Calculated properties

r2SCAN run on amorphous multicomponent oxide with In, Ga and Zn cations in a mole ratio of 2:1:2, In atom (neighbours O at 2.09, 2.18, 2.20, 2.22 and 2.33 Å; H at 1.81 Å; nearest metal Zn at 2.89 Å; 1.81 Å from the defect) at an O vacancy holding one H (charge +1; as H on metal; the missing O was bonded to 2 In and 1 Ga; nearest metals In at 2.0 Å, Ga at 2.0 Å, In at 2.1 Å, Ga at 3.2 Å and Zn at 3.6 Å) (remark: not checked against measurements; a learned potential made the glass; includes a lasting rearrangement of the glass; without the cell's charged background, about 0.2 eV higher per unit of positive charge; with the core hole its sign may differ) finished: initial-state In 1s binding energy relative to the average for indium in the defect-free film = -0.03 eV, initial-state In 1s core-level binding energy shift relative to the same atom in the defect-free structure = 0.33 eV
r2SCAN run on amorphous indium-gallium oxide (3:1 In:Ga), In atom (bonded to 6 O; 2.65 Å from the defect) at interstitial H (charge -1; as a hydroxyl; nearest metals In at 2.3 Å, In at 2.4 Å, In at 2.7 Å, In at 2.9 Å and In at 2.9 Å) (remark: not checked against measurements; a learned potential made the glass; metals trap two of the electrons, and in HSE06 such forms are almost never as stable as charge +1; without the cell's charged background, about 0.2 eV higher per unit of positive charge; with the core hole its sign may differ) finished: initial-state In 1s binding energy relative to the average for indium in the defect-free film = -0.03 eV, initial-state In 1s core-level binding energy shift relative to the same atom in the defect-free structure = -0.01 eV
r2SCAN run on amorphous indium-zinc oxide (2:1 In:Zn), In atom (bonded to 6 O; 2.87 Å from the defect) at interstitial H (charge -1; as a hydroxyl; nearest metals Zn at 2.3 Å, In at 2.5 Å, In at 2.7 Å, In at 2.8 Å and In at 2.9 Å) (remark: not checked against measurements; a learned potential made the glass; it may ionize in a larger cell; metals trap two of the electrons, and in HSE06 such forms are almost never as stable as charge +1; without the cell's charged background, about 0.2 eV higher per unit of positive charge; with the core hole its sign may differ) finished: initial-state In 1s binding energy relative to the average for indium in the defect-free film = -0.40 eV, initial-state In 1s core-level binding energy shift relative to the same atom in the defect-free structure = -0.38 eV
r2SCAN run on amorphous indium-gallium oxide (2:1 In:Ga), In atom (bonded to 6 O; to 7 O without the defect; 2.50 Å from the defect) at interstitial H (charge -1; as a hydroxyl; nearest metals In at 2.4 Å, In at 2.5 Å, In at 2.5 Å, In at 2.6 Å and Ga at 3.0 Å) (remark: not checked against measurements; a learned potential made the glass; metals trap two of the electrons, and in HSE06 such forms are almost never as stable as charge +1; includes a lasting rearrangement of the glass; without the cell's charged background, about 0.2 eV higher per unit of positive charge; with the core hole its sign may differ) finished: initial-state In 1s binding energy relative to the average for indium in the defect-free film = -0.03 eV, initial-state In 1s core-level binding energy shift relative to the same atom in the defect-free structure = -0.07 eV
r2SCAN run on amorphous multicomponent oxide with In, Ga and Zn cations in a mole ratio of 4:1:1, In atom (bonded to 5 O; 2.80 Å from the defect) at interstitial H (charge +1; as a hydroxyl; nearest metals Ga at 2.7 Å, Ga at 2.7 Å, In at 2.8 Å, In at 2.8 Å and In at 3.0 Å) (remark: not checked against measurements; a learned potential made the glass; without the cell's charged background, about 0.2 eV higher per unit of positive charge; with the core hole its sign may differ) finished: initial-state In 1s binding energy relative to the average for indium in the defect-free film = -0.24 eV, initial-state In 1s core-level binding energy shift relative to the same atom in the defect-free structure = -0.33 eV